DFT results

1. LiP (P21/c), (010) surface, 7.4 Å film: PET-MAD-S 1.6 (machine-learned potential) surface energy γ 0.77 J m⁻²
2. Ag$_2$CaSe$_4$Si (100) surface (I222), d$_{slab}$ = 14.1 Å: r2SCAN E$_{vac}$ − E$_{VBM}$ 5.24 eV
3. W3Mo5 (Pmm2), Nb substituting for Mo (site 3 of 5), 1 in 20: HSE06 substitution energy E$_{sub}$ -0.43 eV
4. MgRh$_2$Zn$_2$, (100) slab, around 14 Å in thickness, indices relative to the ordered structure's axes: PBEsol work function Φ 4.38 eV